compound & symmetry & system & functional & result \\
\hline
CaB$_{2}$F$_{8}$ & P-3m1 & +1.6% biaxial strain in the (0001) plane & rev-vdW-DF2 & strain-induced change in total energy 1.443 meV/atom; average in-plane normal stress (+ tensile, − compressive) 1.332 GPa \\
Ce$_{2}$FeNiN & P4/mmm & - & MACE-MPA-0 (machine-learned potential) & E$_{form}$ -0.5 eV/atom \\